Calculations on the point defect Mo_{Al} in corundum (Al2O3) (q = 0, S = 3/2, approximately C3 symmetry) with PBEsol on HSE06 geometries yield an integrated spin density summed over all Al sites of 0.08 electrons, an integrated spin density summed over all Mo sites of 2.27 electrons and an integrated spin density summed over all O sites of 0.65 electrons.